According to a mean-field microkinetic model on rev-vdW-DF2 (worse than guessing on published processes), thermal ALD of NbSi2 on Si-terminated NbSi2(10-12) from NbH3Cp2, then Si3H8 (doses: 10 Pa for 2 s then 100 Pa for 10 s, with 5 s purges) (remark: this model missed its lab check; the model has no sink for the precursor's carbon, so any that stays limits growth; saturation is unsure, as dense layers rebuild the surface; no growth of NbSi2, with solid SiC favoured; that may be false, as this functional puts deposition too far uphill) has a net number of Nb atoms deposited per unit area per cycle at 100 °C of 0.00 atoms/nm², a net number of Si atoms deposited per unit area per cycle at 100 °C of 0.00 atoms/nm², a net number of Nb atoms deposited per unit area per cycle at 200 °C of 0.00 atoms/nm², a net number of Si atoms deposited per unit area per cycle at 200 °C of 0.00 atoms/nm², a net number of Nb atoms deposited per unit area per cycle at 300 °C of 0.00 atoms/nm² and a net number of Si atoms deposited per unit area per cycle at 300 °C of 0.00 atoms/nm².